{"compound": "BaMg2Si2O7", "space_group": "C2/c", "method": "r2SCAN", "r2SCAN high-frequency relative permittivity": 2.74}
{"compound": "CsHg₂I₅", "space_group": "No. 11", "method": "r2SCAN", "r2SCAN high-frequency relative permittivity": 4.66}
{"compound": "In₂Te₂Se", "space_group": "No. 9", "method": "r2SCAN", "r2SCAN high-frequency relative permittivity": 8.08}
{"compound": "MgZnPtO4", "space_group": "P4122", "method": "r2SCAN", "r2SCAN high-frequency relative permittivity": 4.97}
{"compound": "GeSi₃O₈", "space_group": "No. 154", "method": "r2SCAN", "r2SCAN high-frequency relative permittivity": 2.50}
{"compound": "strontium yttrium oxide (SrY₂O₄)", "space_group": "No. 62", "method": "r2SCAN", "r2SCAN high-frequency relative permittivity": 3.85}
{"compound": "MgHgSe₂", "space_group": "No. 31", "method": "r2SCAN", "r2SCAN high-frequency relative permittivity": 6.72}
{"compound": "2H-molybdenum diselenide", "method": "r2SCAN", "r2SCAN high-frequency relative permittivity": 12.89, "measured": "electronic permittivity = 17.1 (2H, in the basal plane, infrared reflectivity)"}